DFT results

1. Ca2FeCrO6 (P21/c): r2SCAN+U ρ_calc 4.37 g/cc
2. Na5Hg2 (C2/c): GGA-PBE ρ_calc 3.97 g/cc, decomposition energy ΔE_d (compound minus competing phases) 11 meV per atom, crystal binding energy relative to isolated atoms 0.99 eV per atom, total DOS at the Fermi energy 0.41 per eV per atom
3. KNaNi2F6 (R32): r2SCAN+rVV10 ρ_calc 4.04 g/cc, decomposition energy ΔE_d (compound minus competing phases) 29 meV per atom, crystal binding energy relative to isolated atoms 4.33 eV per atom
4. Cs4Bi5Se10 (C2/m): r2SCAN+rVV10 ρ_calc 5.98 g/cc, decomposition energy ΔE_d (compound minus competing phases) 44 meV per atom, crystal binding energy relative to isolated atoms 3.06 eV per atom, total DOS at the Fermi energy 0.76 per eV per atom